Within PBE, the cesium tin fluoride CsSnF3 [Pm-3m] (remark: without LO-TO splitting) is found to have a top optical phonon of 110 cm-1.
A 2D form of GeBi2Te4 (-1% uniaxial strain along a shortest lattice vector) was studied in PBEsol (remark: doubtful), where its hole mass (harmonic mean over directions) equals 0.382 m_e.
A 2D form of GeSnS2Se2 (+2.4% biaxial strain in its plane) was studied in PBE, where its ionization energy equals 6.08 eV.
Within PBE+D3(BJ), Sc2Se3 [R-3m] is found to have an elastic constant C33 of 54.34 GPa, an elastic constant C44 of 13.78 GPa and a Poisson's ratio (Hill average) of 0.247.
A 2D form of molybdenum sulfide MoS2 (-1% biaxial strain in its plane) was studied in PET-OMat-S (machine-learned potential), where its energy relative to the unstrained cell equals 2.139 meV/atom and its mean in-plane stress, positive in tension equals -1.136 N/m.
the lead titanium ruthenium oxide Pb2TiRuO6 [I4/m] was studied in SevenNet-0 (machine-learned potential), where its lowest optical phonon at the zone centre (negative if imaginary) equals -64.25 cm⁻¹.
Heusler LuAu2In was studied in PBEsol, where its density of states within about 0.2 eV of the Fermi level equals 0.408 states/eV per atom and its mean Fermi velocity equals 9.030 10⁵ m/s.
CdHgBr4 [P-4m2] (+1.5% biaxial strain in the (001) plane) was studied in LDA, where its energy relative to the unstrained cell equals 0.672 meV/atom and its mean in-plane stress, positive in tension equals 0.237 GPa.
the hafnium tin oxide HfSn3O6 [P4/mmm] (at 6 GPa) was studied in PBEsol, where its volume equals 13.2 Å³/atom.
In2PAs [Cm] (-2% uniaxial strain along [100]) was studied in LDA, where its energy relative to the unstrained cell equals 2.653 meV/atom and its uniaxial stress, positive in tension equals -1.619 GPa.
the mercury iron aluminum selenide HgFeAl4Se8 [F-43m] was studied in PBE, where its net moment equals 0.29 μB/atom.
Within SevenNet-0+D3(BJ) (machine-learned potential), the scandium yttrium nitride Sc6YN7 [Immm] is found to have an energy of formation of -2.06 eV/atom.
Within PBEsol, LaSbIn2O6 [P-3m1] is found to have a theoretical smallest direct gap of 2.292 eV.
Within PET-OMAD-S (machine-learned potential), NbTiWSi6 [P2] is found to have a volume of 13.8 Å³/atom.
Within PBEsol, the indium scandium nitride InScN2 [P-4m2] (+1% biaxial strain in the (001) plane) is found to have a volume of 14.9 Å³/atom.
AuO2 [Cmcm] (+1.5% biaxial strain in the (001) plane) was studied in LDA, where its density of states within about 0.2 eV of the Fermi level equals 0.751 states/eV per atom.